Calculated properties

CuO (copper(II) oxide) in P4_2/mmc by BEEF-vdW → electronic density of states near the Fermi level (within about 0.2 eV) 0.568 states/eV per atom, ⟨v_F⟩ 2.875 10⁵ m/s, ħω_p (directional average) 3.478 eV, ab-plane unscreened plasma frequency 2.902 eV, Drude plasma frequency for light polarized along c 4.410 eV, bulk resistivity × MFP, directional mean 12.95 10⁻¹⁶ Ω m²
Ag3Cd2Sr in P6/mmm by HSE06 → electronic density of states near the Fermi level (within about 0.2 eV) 0.287 states/eV per atom
Ir2Ti2Eu in I4/mmm, lattice parameters set to CaTi2Ir2 values by HSE12s → electronic density of states near the Fermi level (within about 0.2 eV) 0.603 states/eV per atom, spin polarization near E_F 43.09 %, largest atomic spin magnetic moment 7.008 μB
NbRuCuAl in F-43m by HSE06 → electronic density of states near the Fermi level (within about 0.2 eV) 0.713 states/eV per atom, ⟨v_F⟩ 3.479 10⁵ m/s